DFT results

The reaction O-H* + Ti(OtBu)4 → O-Ti(OtBu)3* + tBuOH (first ligand exchange) on α-cristobalite SiO2(101) with 4.9 single silanols per nm² (1.63 nm² cell) was studied in r²SCAN+rVV10, where its E<sub>HOMO</sub> (slab, vs. vacuum, before reaction) equals -8.31 eV, its pre-reaction slab LUMO (vs. vacuum) equals -1.60 eV and its out-of-plane dipole moment change per cell from the starting surface to the transition state (outward positive) equals 1.00 e Å.
The etch step (*Si)(*SiH)2Si(NH2) + H2O(g) → (*Si)(*SiH)Si(NH2)(OH) + *SiH2 (H2O breaking the Si-Si chain bond) on Si(110) with a monolayer of H (one on each outermost Si atom) (1.25 nm² cell) was studied in r²SCAN+rVV10 (remark: its k-points omit Γ, so the gap may be too wide), where its HOMO level of the slab before the etch step (E<sub>vac</sub> = 0) equals -5.25 eV and its E<sub>LUMO</sub> (slab, before reaction, vs. vacuum) equals -3.18 eV.